HSE06-D3(BJ)//r2SCAN+rVV10 run on α-cristobalite SiO₂(101) with a single-silanol density of 4.9 nm⁻², reaction Ta-O-H* + SiH3(NiPr2) → Ta-O-SiH3* + HNiPr2 (next cycle's ligand exchange; following O-H* + TaCl5 → O-TaCl4* + HCl and then O-TaCl4* + H2O → O-TaCl3(OH)* + HCl and then O-TaCl3(OH)* + H2O → O-TaCl2(OH)2* + HCl and then O-TaCl2(OH)2* + H2O → O-TaCl(OH)3* + HCl and then O-TaCl(OH)3* + H2O → O-Ta(OH)4* + HCl; the grafted Ta is bonded to one O and one OH of the surface), 1.63 nm² cell (remark: not checked against measurements) finished: adsorption energy before reaction (negative if bound) = -0.98 eV, reaction energy (from the separated reactants to the separated products) = -0.89 eV, reaction energy (from the separated reactants to the adsorbed products, before desorption) = -1.45 eV, desorption energy of the gaseous product = 0.56 eV
DD-PBE0 on r2SCAN geometries run on Ge atom inserted into amorphous Ta₂O₅, charge +2, Fermi level at mid-gap, mean over cells' lowest sites (remark: not checked against measurements; a learned potential made the glass) finished: solution energy (against a free Ge atom) = -4.76 eV
DFT-r2SCAN run on wurtzite GaN (P63mc), Li on Ga's site next to Mg on Ga's site, net spin 1 μB at charge -2 and 0 μB at charge -3 (remark: the pair isn't bound at some charges; such energies were too low in their lab check) finished: vertical emission energy if radiative (electron capture at charge -2) = 0.25 eV, vertical photoionization energy (electron release from charge -3) = 1.37 eV, vertical emission energy if radiative (hole capture at charge -3) = 1.00 eV, vertical photoionization energy (hole release from charge -2) = 2.11 eV
harmonic transition-state theory on r2SCAN+rVV10//rev-vdW-DF2 run on the reaction Hf(HN(CH3)2)(N(CH3)2)2CpN* → Hf(N(CH3)2)2CpN* + HN(CH3)2* on Hf/N-terminated HfN(100) (remark: the same calculation in rev-vdW-DF2 missed its lab check on barriers; the barrier may be far too high, as the path may not begin at the reactant's lowest pose) finished: log10 of the forward rate constant in s⁻¹ (200 °C) = 2.0, log10 of the forward rate constant in s⁻¹ (300 °C) = 4.2, log10 of the forward rate constant in s⁻¹ (400 °C) = 5.8, log10 of the backward rate constant in s⁻¹ (300 °C, per site at unit coverages) = 0.8
DFT-HSE06 run on m-ZrO₂, Ga_Zr, charge +1, spin 1, about C1 symmetry, nucleus: O with 1 Ga at 1.89 Å and 2 Zr at 2.14 to 2.15 Å, 2.62 Å from the atom with the most spin (remark: a lower, rearranged state exists) finished: principal ¹⁷O hyperfine value (smallest in size) = 0.15 MHz, principal ¹⁷O hyperfine value (middle in size) = -8.44 MHz, principal ¹⁷O hyperfine value (largest in size) = -11.9 MHz, core-polarization part of the isotropic ¹⁷O hyperfine coupling = 5.44 MHz
DFT-HSE06 run on V_O–S complex near the a-ZrO₂/a-Al₂O₃ interface, 0.1 Å into the amorphous Al2O3 from interface 1 (remark: one site in one model; a metastable level; this method missed its lab check) finished: transition level above valence band of amorphous ZrO2 (+2/+1) = 2.60 eV, transition level above valence band of amorphous ZrO2 (+1/0) = 1.84 eV
rev-vdW-DF2 run on step in which adsorbed CHCHCHC and adsorbed O react to give adsorbed CCHCHC and adsorbed OH on Pt(111) finished: C-H distance in the transition state (breaking bond) = 1.38 Å, H-O distance in the transition state (forming bond) = 1.33 Å, magnitude of the transition state's imaginary frequency (rigid slab) = 1648 cm-1, net Bader charge on the adsorbate in the transition state = -0.83 e, zero-point correction to the forward barrier = -0.17 eV
rev-vdW-DF2 run on Co diffusion along the coincidence interface of Cu(111) with two sheets of 2H-MoS2, matched at 19:12 surface cells, rotated by 6.6°, MoS2 strained by -0.2% and -0.2% (remark: the same calculation in r2SCAN missed its lab check; an idealized interface) finished: migration barrier of the pair of substitutional Co and a vacancy on Cu sites (along [-101]) = 1.35 eV, migration barrier of the pair of substitutional Co and a vacancy on Cu sites (along [1-21]) = 1.35 eV, migration barrier of the Co interstitial or interstitialcy (along [-101]) = 1.44 eV, migration barrier of the Co interstitial or interstitialcy (along [1-21]) = 1.44 eV